| crystal | space group | case | functional | E_f [eV] |
|---|---|---|---|---|
| Ga₈SSe₇ | P1 | neutral gallium-site vacancy (site 3 of 8), 32-atom simulation cell, with respect to the elemental phases | PBE+D3(BJ) | 2.33 |
| AlCuO₄Sn | Imma | neutral tin-on-copper antisite, 28-atom simulation cell, with respect to the elemental phases | PBE | 1.28 |